Computed values

With rev-vdW-DF2, we obtain for the band of the antisymmetric deformation of GeH3 bonded to Si (2 modes per cell) at the reacting site after the step GeH4(g) → GeH3* + H* (at the two atoms of one dimer (bare Si and bare Si)) on Si(001)-2×1 surface without adsorbates (2.4 nm² supercell) (remark: the product may have lower forms) a harmonic wavenumber (intensity-weighted mean) of 847 cm-1.
With r²SCAN+rVV10 on r²SCAN geometries, we obtain for the recoil ejection of Cl from the surface of α-quartz SiO2(0001) with 9.7 geminal silanols per nm², then modified (OH replaced by Cl: 0.7 per nm²) (momentum imparted along the outward normal to the topmost atom, Cl, held to the surface by 1 Cl-Si bond, 1.44 nm² surface cell at 0 K) (remark: not checked against measurements) a frozen-atom removal energy (to take neutral Cl far away with every atom frozen) of 5.18 eV.
Calculations on Si$_{2}$W [I4/mmm] (C11b-type structure, tensile axis [001], uniaxial stress state) with r²SCAN (remark: past the first instability in r2SCAN) yield a strain energy (at 10% tensile strain) of 167.0 meV/atom, a strain energy (at 12.5% tensile strain) of 239.4 meV/atom, a strain energy (at 15% tensile strain) of 315.7 meV/atom, a strain energy (at 17.5% tensile strain) of 393.7 meV/atom and a strain energy (at 20% tensile strain) of 470.7 meV/atom.
With r²SCAN+rVV10, we obtain for sphalerite-structure AlN:Sc (66.7 at.% of cations) (σ = 0, single SQS configuration, Sc$_{32}$Al$_{16}$N$_{48}$) an effective coordination number of Al of 4.0, a mean bond length of Al of 1.931 Å, an effective coordination number of Sc of 4.0, a mean bond length of Sc of 2.089 Å, an effective coordination number of N of 3.8 and a mean bond length of N of 2.021 Å.